Computed values

* rhodium at the Σ13 (510)[001] symmetric tilt boundary of body-centered cubic Mo, A = 0.76 nm² per solute: PBEsol (remark: the same calculation in r2SCAN missed its lab check) segregation energy from a substitutional site in bulk Mo (negative if bound) (most stable site) -0.94 eV